HSE06 hybrid DFT run on Cd3Te2S (Cc) finished: HSE06 Fermi surface complexity factor for electrons = 0.9, HSE06 conduction-band effective mass in the light-mass direction = 0.12 mₑ, largest principal electron effective mass (HSE06) = 0.12 mₑ, minimum vertical separation between the two lowest conduction bands near the CBM (HSE06) = 1.23 eV, assured electron complexity factor (HSE06) = 0.9, assured electron DOS mass mde calculated with the HSE06 hybrid functional = 0.12 mₑ
HSE06 hybrid DFT run on CsSmHgTe3 (Cmcm) (remark: without spin-orbit coupling) finished: HSE06 Fermi surface complexity factor for electrons = 1, HSE06 conduction-band effective mass in the light-mass direction = 0.21 mₑ, largest principal electron effective mass (HSE06) = 0.53 mₑ, minimum vertical separation between the two lowest conduction bands near the CBM (HSE06) = 0.45 eV, assured electron complexity factor (HSE06) = 1, assured electron DOS mass mde calculated with the HSE06 hybrid functional = 0.31 mₑ
HSE06 hybrid DFT run on SrZnO2 (I-4m2) finished: HSE06 Fermi surface complexity factor for electrons = 1, HSE06 conduction-band effective mass in the light-mass direction = 0.35 mₑ, largest principal electron effective mass (HSE06) = 0.36 mₑ, minimum vertical separation between the two lowest conduction bands near the CBM (HSE06) = 0.67 eV, assured electron complexity factor (HSE06) = 1, assured electron DOS mass mde calculated with the HSE06 hybrid functional = 0.35 mₑ
HSE06 hybrid DFT run on BeGaAsTe (P3m1) finished: HSE06 Fermi surface complexity factor for electrons = 1.7, HSE06 conduction-band effective mass in the light-mass direction = 0.12 mₑ, largest principal electron effective mass (HSE06) = 1.55 mₑ, minimum vertical separation between the two lowest conduction bands near the CBM (HSE06) = 0.46 eV, assured electron complexity factor (HSE06) = 1.7, assured electron DOS mass mde calculated with the HSE06 hybrid functional = 0.24 mₑ
HSE06 hybrid DFT run on GaSiSe (R-3m) finished: HSE06 Fermi surface complexity factor for electrons = 0.9, HSE06 conduction-band effective mass in the light-mass direction = 0.16 mₑ, largest principal electron effective mass (HSE06) = 0.19 mₑ, minimum vertical separation between the two lowest conduction bands near the CBM (HSE06) = 0.29 eV, assured electron complexity factor (HSE06) = 0.9, assured electron DOS mass mde calculated with the HSE06 hybrid functional = 0.15 mₑ
HSE06 hybrid DFT run on GaAl2Si2As3 (R3m) finished: HSE06 Fermi surface complexity factor for electrons = 8.4, HSE06 conduction-band effective mass in the light-mass direction = 0.30 mₑ, largest principal electron effective mass (HSE06) = 0.64 mₑ, minimum vertical separation between the two lowest conduction bands near the CBM (HSE06) = 0.27 eV, assured electron complexity factor (HSE06) = 8.4, assured electron DOS mass mde calculated with the HSE06 hybrid functional = 1.49 mₑ
HSE06 hybrid DFT run on Ge2SeS (P21/m) finished: HSE06 Fermi surface complexity factor for electrons = 4.9, HSE06 conduction-band effective mass in the light-mass direction = 0.09 mₑ, largest principal electron effective mass (HSE06) = 1.70 mₑ, minimum vertical separation between the two lowest conduction bands near the CBM (HSE06) = 0.58 eV, assured electron complexity factor (HSE06) = 4.8, assured electron DOS mass mde calculated with the HSE06 hybrid functional = 0.70 mₑ
HSE06 hybrid DFT run on DyAgSe2 (I41md) (remark: without spin-orbit coupling) finished: HSE06 Fermi surface complexity factor for electrons = 1, HSE06 conduction-band effective mass in the light-mass direction = 0.15 mₑ, largest principal electron effective mass (HSE06) = 0.28 mₑ, minimum vertical separation between the two lowest conduction bands near the CBM (HSE06) = 0.11 eV, assured electron complexity factor (HSE06) = 1, assured electron DOS mass mde calculated with the HSE06 hybrid functional = 0.22 mₑ